DFT results

wurtzite GaSb [P63mc], (10-10) surface, 15.2 Å film by PET-OMat-S+D3(BJ) (machine-learned potential) → γ_surf 0.59 J/m2
α-Sn [Fd-3m], (111) surface, 11.3 Å film, hydrogen-capped by DFT (PBE) → electron affinity (EA) 4.19 eV
mercury tantalum oxide HgTaO3 [Pm-3m] by vdW-DF2 (remark: doubtful) → near-Fermi-level density of states (DOS, window half-width ≈ 0.4 eV) 0.330 states/eV per atom
copper chromium sulfide CuCrS2 [R3m], (11-20) slab, film thickness 3.5 Å by DFT (PBE) (remark: doubtful: it includes the strain energy of another functional's geometry) → γ_surf 0.44 J/m2
bcc Mo, (311) slab, film thickness 3.8 Å by DFT (PBEsol) → near-Fermi-level density of states (DOS, window half-width ≈ 0.2 eV) 1.025 states/eV per atom
zirconium titanium oxide ZrTiO4 [I41/a] by DFT (r2SCAN) (remark: doubtful: it includes the strain energy of another functional's geometry) → ZrO2–TiO2 mixing energy (P42/nmc endmembers as reference) -59.58 meV per atom
scandium indium nitride ScInN2 [P4/mmm], (110) slab, film thickness 9.1 Å by DFT (PBE) → electron affinity (EA) 3.47 eV
rutile-type CrO2, (001) slab, film thickness 7.2 Å by DFT (r2SCAN) → maximum local spin moment 2.773 Bohr magnetons
PdNi2 intermetallic [P-3m1] by revPBE → net magnetic moment μ 0.55 μB/atom
cadmium magnesium oxide CdMgO2 [R-3m], (10-10) slab, film thickness 5.4 Å by DFT (r2SCAN) → electron affinity (EA) 3.44 eV
hafnium oxide HfO2, slab model of the (001) surface, ~8 Å thick, outermost Hf replaced by Ge by DFT (PBEsol) → mean nearest-neighbour distance 1.889 Å, out-of-plane distance between the outermost atoms 6.213 Å, nearest-neighbour distance from a substitution site to the rest of the slab 1.766 Å
yttrium scandium nitride YSc2N3 [Immm], (010) slab, film thickness 6.9 Å by DFT (PBEsol) → mean nearest-neighbour distance 2.240 Å, film thickness (nucleus to nucleus) 4.625 Å, separation of the closest pair of atoms 2.208 Å
HfSSe, neutral Se vacancy (V_Se) (site 1 of 3) in a sheet, 27-site supercell, all Δμ = 0 relative to the elemental phases by DFT (PBEsol) (remark: doubtful) → formation energy 2.96 eV
aluminum indium phosphide AlIn3P4 [P-43m] by PET-OMat-S (machine-learned potential) → atomic volume 24.9 Å³ per atom
In3PAsSb [Imm2], (100) slab, film thickness 8.9 Å by SCAN (remark: doubtful: it includes the strain energy of another functional's geometry) → γ_surf 0.51 J/m2
1T-NiTe2 [P-3m1] by DFT (PBEsol) → near-Fermi-level density of states (DOS, window half-width ≈ 0.2 eV) 0.562 states/eV per atom, ⟨v_F⟩ 5.621 10⁵ m/s
niobium titanium silicide NbTi3Si4 [Pmmm], neutral Ti vacancy (V_Ti) (site 3 of 3), (001) biaxial strain ε = -1.2% (indexed on the ordered crystal's axes), 32 atoms per cell by DFT (PBEsol) → average displacement of first-nearest-neighbor atoms away from the defect site -0.070 Å, displacement d_max of the most displaced host atom 0.148 Å
zirconium tin platinum selenide ZrSn2PtSe8 [P2/m] by r²SCAN+D3(BJ) → lattice parameter a 6.182 Å, b-axis lattice constant 7.481 Å, c-axis lattice parameter 6.595 Å, D_calc 6.291 g/cc, mean nearest-neighbour distance 2.600 Å, lattice angle β of the conventional cell 90.54 deg
C, B at a substitutional site (B_C) in a sheet, substituted fraction x = 1/32 by hybrid DFT (HSE06) → maximum local spin moment 0.129 Bohr magnetons
Sn3Ge5Si4C4 [Cm] by DFT (PBEsol) → enthalpy of formation 0.20 eV per atom
vanadium cobalt silicide VCoSi [F-43m], (110) slab, film thickness 7.7 Å by DFT (PBE) → mean nearest-neighbour distance 2.268 Å, film thickness (nucleus to nucleus) 5.665 Å, separation of the closest pair of atoms 2.247 Å
Ga4AlBi5 intermetallic [Imm2], (100) slab, film thickness 9.0 Å by DFT (PBE) → E_vac − E_VBM 4.04 eV
scandium bismuth oxide Sc3BiO6 [R3] by SCAN → enthalpy of formation -3.20 eV per atom
WMoN2 [P3m1] by PET-MAD-S 1.6 (machine-learned potential) → enthalpy of formation -0.21 eV per atom